Calculated properties

Task: estimate the rev-vdW-DF2 result for atomic H adsorbed on Ni/Si-terminated NiSi(111) precovered with 2.6 H per nm² (1.16 nm² cell).
Answer: minimum bond length from adsorbed-species hydrogen to surface silicon 1.51 Å

Task: estimate the rev-vdW-DF2 result for atomic H adsorbed on Si-terminated NiSi2(111) precovered with 5.2 H per nm² (1.15 nm² surface supercell).
Answer: minimum bond length from adsorbed-species hydrogen to surface silicon 1.50 Å

Task: estimate the r2SCAN+rVV10 result for SiH2Cl2 on the bare (11-20) face of 4H-SiC (molecular adsorption, coverage 0.93 nm⁻²) (remark: at best metastable, as a reacted form is lower in r2SCAN+rVV10).
Answer: min. d(H–Si), adsorbate H to surface Si 1.83 Å, largest change in Si-H bond length on adsorption 0.041 Å and largest change in Si-Cl bond length on adsorption -0.010 Å

Task: estimate the rev-vdW-DF2 result for atomic hydrogen adsorbed on the Si-terminated (10-12) surface of NbSi2 with 5.2 preadsorbed chlorine atoms per nm² (1.53 nm² surface supercell).
Answer: minimum bond length from adsorbed-species hydrogen to surface silicon 1.51 Å